Simulation summary

With HSE06 ΔSCF on r2SCAN geometries, we obtain for Ta on W's site next to a vacancy of W in 2H-WS2 (P63/mmc) (2H polytype, at the measured lattice, charge -1, atom: W with 6 S at 2.40 to 2.41 Å, 3.2 Å from the defect) (remark: such values missed their lab check, which had only other elements) a core-level W 4f binding-energy shift (relative to the perfect crystal) of -0.46 eV.
With r2SCAN ΔSCF, we obtain for a W atom (bonded to 1 O at 2.31 Å and 10 W at 2.58 to 3.25 Å; bonded to the added O; 2.2 Å into the electrode from the electrode's outer plane) at interstitial O (2.5 Å into the electrode from the electrode's outer plane) in a stack of m-HfO2(010) clad between W(110) electrode layers (remark: atoms' shifts narrowly missed their lab check; one small model of the interface) a core-level W 4f binding-energy shift (relative to the same atom without the defect) of 0.29 eV.
With PBEsol ΔSCF on r2SCAN geometries, we obtain for a W–La defect pair (W_Hf–La_Hf) in monoclinic hafnium oxide (charge +1, atom: W with 7 O at 1.86 to 2.24 Å, part of the defect) (remark: such values missed their lab check, which had only other elements) a core-level W 4f binding-energy shift (relative to W on Hf's site at charge +2) of -0.33 eV.